Calculated properties

Q: What does HSE06+BSE give for TeO₂ in Fdd2, No. 43 (uniaxial ε_[010] = +2%, ε_⊥ = 0)?
A: The first bright exciton energy E_X is 4.508 eV and the 589 nm refractive index with excitonic contributions included is 2.330.
When unstrained TeO2 (paratellurite, P41212) is measured, the refractive index is 2.41 (single crystal).

Task: estimate the HSE06+BSE result for NH4I in Imm2 (remark: doubtful: the result may have an error that comes from the set-up or the analysis).
Answer: first bright exciton energy E_X 7.299 eV and 589 nm refractive index with excitonic contributions included 1.645
When NH4I (cubic, Fm-3m) is measured, the refractive index is 1.7031 (at 589 nm, 298 K).